HSE06 on r2SCAN+rVV10 geometries run on m-phase Hf0.5Zr0.5O2 (P21/c) containing lanthanum at 12.5% and tungsten at 6.25% of all cations, cell and ions relaxed to zero stress, single Hf13Zr13La4W2O64 SQS cell (remark: not checked against measurements; the monoclinic phase is strongly distorted) finished: highest filled level relative to the polar Pca21 phase's (aligned at the anions) = 0.02 eV, lowest empty level relative to the polar Pca21 phase's (aligned at the anions) = 0.21 eV
DD-PBE0 on HSE06 geometries run on hexagonal La2O3 (P-3m1), F on O's site next to a vacancy of O, charge -1, spin 1, on the O site with 6 La at a mean 2.73 Å and the O site with 4 La at a mean 2.39 Å, about Cs symmetry, nucleus: La with 6 O at 2.38 to 2.85 Å, 3.68 Å from the atom with the most spin (remark: hardly checked against measurements for such a metal; the orbital term is left out, and may be large; the isotropic part lacks core polarization) finished: isotropic ¹³⁹La hyperfine coupling a = -7.68 MHz, axial ¹³⁹La hyperfine coupling b (A∥ = a + 2b) = 3.62 MHz
r2SCAN+rVV10 run on Si(111):H with one H on every atop site, band of the Hf-N stretch of N bonded to two C and Hf (mixed with the rock of CH3 bonded to C; 2 modes per cell) at the reacting site after the step Si-H* + Hf(NEtMe)4 → Si-Hf(NEtMe)3* + HNEtMe, supercell cross-section 1.2 nm² (remark: not checked against measurements; the product may have lower forms) finished: infrared intensity (per cell, field normal to the surface) = 0.0 km/mol
ωB97X-D3(BJ) run on gas-phase abstraction Ru(butadiene)(ethylbenzene) + O -> Ru(cyclo[C(CH2CH2)CHCHCHCHCH])(CH2CHCHCH2) + OH, PhEt: ethylbenzene finished: C-H distance (reacting bond in the first reactant) = 1.10 Å, C-H Mayer bond order (reacting bond in the first reactant) = 0.97, Hirshfeld charge on the Ru in the first reactant = 0.32 e, Hirshfeld charge on the C at the reaction site in the first reactant = -0.12 e
PBEsol run on clean SnO2(110) (rutile), band of the Sn-Cl stretch of Cl bonded to Sn (one mode per cell) at the reacting site after the step MoO2Cl2 → MoO2Cl* + Cl*, supercell cross-section 1.3 nm² (remark: not checked against measurements; the product may have lower forms; less sure, as it couples to atoms that were held; rough, from few k-points) finished: infrared intensity (per cell, summed over both in-plane directions) = 6.9 km/mol
r2SCAN run on amorphous In-Zn-O with In:Zn = 5:1, In atom (bonded to 5 O; 2.63 Å from the defect) at interstitial H (charge +1; as a hydroxyl; nearest metals Zn at 2.3 Å, In at 2.4 Å, In at 2.4 Å, In at 2.6 Å and In at 3.7 Å) (remark: not checked against measurements; a learned potential made the glass; without the cell's charged background, about 0.2 eV higher per unit of positive charge; with the core hole its sign may differ) finished: initial-state In 1s binding-energy shift (relative to its element's mean in the defect-free film) = 0.23 eV, initial-state In 1s binding-energy shift (relative to the same atom without the defect) = 0.26 eV
PBE0-D3(BJ)/SMD//B3LYP-D4 run on H3PO4-induced Si–C bond scission in Si(OH)2F–CH3 (low-k OSG cluster model) in water, 3 additional explicit H₂O, etchant at 1 mol L⁻¹, associative reaction path (remark: this method missed its lab check) finished: Gibbs energy barrier at 25 °C (largest rise from the reactants or any minimum reached first) = 159.0 kJ/mol, log10 of the Eyring rate per bond in s⁻¹ (25 °C, 1 mol/L of etchant) = -15.1
r2SCAN run on TiN (Fm-3m), C migration by the interstitial mechanism, at rest C takes a site of N and pushes that atom out (remark: not checked against measurements; a lower path may have been missed) finished: migration barrier for diffusion in three dimensions (without zero-point energy) = 1.95 eV, migration barrier for diffusion in three dimensions (with zero-point energy) = 1.93 eV
HSE06 run on monoclinic hafnium dioxide (P21/c), Al at the Hf position next to Y at the Hf position (AlHf–YHf), charge -1, spin 1/2, about C1 symmetry, nucleus: Hf with 7 O at 2.02 to 2.31 Å, 2.14 Å from the atom with the most spin (remark: this charge is never the stable one; the isotropic part lacks core polarization) finished: principal ¹⁷⁷Hf hyperfine value (smallest in size) = -21.9 MHz, principal ¹⁷⁷Hf hyperfine value (middle in size) = -24.0 MHz, principal ¹⁷⁷Hf hyperfine value (largest in size) = -25.2 MHz
HSE06-D3(BJ)//r2SCAN+rVV10 run on AlN(10-10) facet whose top Al atoms each carry one NH2 and whose top N atoms each carry one H, etch step *Al + *NH + HF(g) + HF(g) → *Al-F + *NH-H + HF(g) (HF splitting its H-F bond over Al and NH, with a second HF as the proton's relay), supercell cross-section 0.93 nm² (remark: not checked against measurements; a higher saddle may lie on the way; other bonds change too; the saddle covers only a later part of the step) finished: activation barrier (from the start of the path) = 0.62 eV, transition-state energy (relative to the separated reactants) = -1.44 eV, overall barrier (largest rise from any state to a later one, desorption included) = 1.47 eV
r2SCAN+rVV10 with HSE06 band edges run on paraguanajuatite (bismuth triselenide), interstitial Ni (Ni_{i}) (remark: a lower state may be missing; a further charge may be stable; this method missed its lab check) finished: highest stable charge = 2 e, lowest stable charge = 0.00 e
r2SCAN on HSE06 geometries run on corundum (aluminium oxide), Cl at the O position next to Mg at the Al position (ClO–MgAl), charge +1, spin 1/2, about C1 symmetry, nucleus: Mg with 4 O at 1.86 to 2.22 Å and 1 Cl at 2.32 Å, part of the defect, 2.62 Å from the atom with the most spin (remark: this charge is never the stable one) finished: quadrupole coupling eQVzz/h of ²⁵Mg = 17.4 MHz, net spin on the atom (in its Voronoi cell) = 0.001 electrons
rev-vdW-DF2 run on dissociation of adsorbed CH3CH(CH3)OH into adsorbed CH3CH(CH3)O and H on O-precovered Ru(0001) (9.8 O atoms per nm²), cell cross-section 1.02 nm^2 finished: O-H distance in the transition state (breaking bond) = 1.53 Å, magnitude of the transition state's imaginary frequency (rigid slab) = 1000 cm-1, net Bader charge on the adsorbate in the transition state = -0.24 e, zero-point correction to the forward barrier = -0.21 eV
HSE06 run on La on Ti's site in a stack of monoclinic HfO2(010) between TiN(001) electrodes with 7.5 more O per nm², interface 1, electrode-side interfacial plane, coordination 5 N + 1 O, 9.4×10^13 cm^-2 (remark: one site in one model) finished: Bader charge of the La atom = 2.01 e
RPBE//r2SCAN+rVV10 run on amorphous SiO2 with 4.1 OH per nm², reaction O-H* + O-In(OH)2* → (O)2In(OH)* + H2O (condensation; following O-H* + InMe3 → O-InMe2* + CH4 and then O-InMe2* + H2O → O-InMe(OH)* + CH4 and then O-InMe(OH)* + H2O → O-In(OH)2* + CH4; the grafted In is bonded to one O and one OH of the surface), 1.45 nm² cell (remark: not checked against measurements; one patch of a glass that a learned potential made) finished: activation barrier = 0.21 eV, reverse barrier (from the adsorbed products) = 0.14 eV, overall barrier (largest rise from any state to a later one, desorption included) = 0.80 eV
harmonic transition-state theory on r2SCAN+rVV10//rev-vdW-DF2 run on the reaction RhH(PF3)4* → RhH(PF3)3* + PF3* on Rh(111) precovered with 5.7 NH per nm², 1.57 nm² cell (remark: the same calculation in rev-vdW-DF2 missed its lab check on clean surfaces' barriers; an adsorbed state may be short-lived; the slab's lower magnetic state isn't used; may be too fast, as any rise to the separated fragments isn't counted) finished: log10 of the forward rate constant in s⁻¹ (200 °C) = 10.9, log10 of the forward rate constant in s⁻¹ (300 °C) = 11.2, log10 of the forward rate constant in s⁻¹ (400 °C) = 11.4